| compound | symmetry | system | functional | remark | result |
|---|---|---|---|---|---|
| 3C-SiC | F-43m | P on C's site, charge +1, no free-carrier scattering, 1e20 defects/cm³ | PBEsol (partly with r2SCAN force constants) + T-matrix and Boltzmann transport | the same calculation in r2SCAN missed its lab check on dopants that give free carriers; the defect's scattering is probably a little low; may not be converged in the phonon mesh | lattice thermal conductivity at room temperature with a boundary scattering length of 20 nm 31.0 W/m·K; lattice thermal conductivity at room temperature with a boundary scattering length of 100 nm 73.9 W/m·K; lattice thermal conductivity at room temperature with a boundary scattering length of 1000 nm 152 W/m·K |
| zinc indium gallium oxide ZnInGaO$_4$ | R3m | Ta substitutional on In, ordered model, charge +2, no free-carrier scattering, 1e20 defects/cm³, averaged over directions | PBEsol (partly with r2SCAN force constants) + T-matrix and Boltzmann transport | the same calculation in r2SCAN missed its lab check on dopants that give free carriers; the real, disordered material conducts heat much less well | lattice thermal conductivity κ$_L$ at room temperature in the mass-only approximation for defect scattering 21.6 W/m·K |